First-principles data

## OH/NH-terminated β-Si3N4(0001) (6.0 OH nm⁻², 6.0 NH nm⁻²), band of the N-H stretch of hydrogen-bonded NH bonded to two Si (one mode per cell) at the reacting site after the step O-H* + Hf(NMe2)4 → O-Hf(NMe2)3* + HNMe2, 1.5 nm² per periodic cell
PBEsol results
remark: the product may have lower forms
mean length of the stretching bonds: 1.028 Å

## α-cristobalite SiO2(101) with 4.9 single silanols per nm², band of the O-H stretch of hydrogen-bonded OH bonded to Si (one mode per cell) at the reacting site after the step O-H* + Hf(MeCp)2Me(OMe) → O-Hf(MeCp)2Me* + MeOH, 1.6 nm² cell
rev-vdW-DF2 results
remark: the product may have lower forms
mean length of the stretching bonds: 0.982 Å

## hydroxylated monoclinic HfO2(-111) slab carrying 2.3 bridging and 2.3 terminal OH groups per square nanometer, band of the O-H stretch of OH bonded to Hf (one mode per cell) at the reacting site before the step O-H* + TiCl4 → O-TiCl3* + HCl, 1.3 nm² per periodic cell
PBEsol results
mean length of the stretching bonds: 0.972 Å

## clean (2 × 1) Si(001) surface, band of the symmetric Si-Cl stretch of Cl bonded to Si (mixed with the motion of the slab's own bonds; Ge-Si stretch of Si bonded to three Cl and Ge; the lower in wavenumber of 2 such; one mode per cell) at the reacting site after the step SiHCl3(g) → SiCl3* + H* (at the two atoms of one dimer (bare Si and bare Ge)), 2.4 nm² per periodic cell
PBEsol results
remark: the product may have lower forms
mean length of the stretching bonds: 2.054 Å

## hydroxylated α-Al2O3(1-102) surface with 4.1 terminal and 4.1 bridging OH groups per nm², band of the O-H stretch of OH bonded to Al (4 modes per cell) at the reacting site before the step O-H* + HfCl4 → O-HfCl3* + HCl, 1.2 nm² per periodic cell
PBEsol results
mean length of the stretching bonds: 0.968 Å

## a-InGaZnO4 terminated by OH at an areal density of 6.9 nm⁻², band of the Si-O stretch of O bonded to Ga and Si (one mode per cell) at the reacting site after the step O-SiH2(NEt2)* + H2O → O-SiH2(OH)* + HNEt2 (earlier: SiH2(NEt2)2 binds at O-H and loses NEt2 as HNEt2), 1.2 nm² per periodic cell
rev-vdW-DF2 results
remark: one small patch, and a learned potential made the glass; the product may have lower forms
mean length of the stretching bonds: 1.637 Å

## clean Mo(110), band of the antisymmetric Mo-C stretch of C bonded to three Mo and O (mixed with the skeletal bend at C bonded to three Mo and O; one mode per cell) at the reacting site after the step CoCp(CO)2 → Co(C5H5)(CO)* + CO*, 1.1 nm² per periodic cell
r²SCAN+rVV10 results
remark: the product may have lower forms
mean length of the stretching bonds: 2.308 Å
Cartesian force constant between the bond's two atoms (along the bond): 4.6 eV/Å²
share of the named motion in the band: 60 %

## clean Ru(0001), band of the N-C stretch of CH2 bonded to N and Ru (mixed with the N-C stretch of CH3 bonded to N; one mode per cell) at the reacting site after the step NMe2* → MeN=CH2* + H* (earlier: NMe2 is adsorbed alone), 1.0 nm² per periodic cell
PBEsol results
remark: the product may have lower forms
mean length of the stretching bonds: 1.439 Å